Computed values

r²SCAN+rVV10 run on Ba2In2PSb2 (P-1, #2) finished: Ba 5d PDOS at E_F (states/eV/Ba atom) = 0.11, In 5s PDOS at E_F (states/eV/In atom) = 0.078, In 5p PDOS at E_F (states/eV/In atom) = 0.17, Sb 5s PDOS at E_F (states/eV/Sb atom) = 0.035, Sb 5p PDOS at E_F (states/eV/Sb atom) = 0.30, P 3p PDOS at E_F (states/eV/P atom) = 0.073
DFT-r2SCAN run on La2Pd3CuGa4 (P-4m2) finished: La 5d PDOS at E_F (states/eV/La atom) = 0.99, La 4f PDOS at E_F (states/eV/La atom) = 0.094, Pd 4d PDOS at E_F (states/eV/Pd atom) = 0.23, Cu 3d PDOS at E_F (states/eV/Cu atom) = 0.14, Ga 4s PDOS at E_F (states/eV/Ga atom) = 0.053, Ga 4p PDOS at E_F (states/eV/Ga atom) = 0.68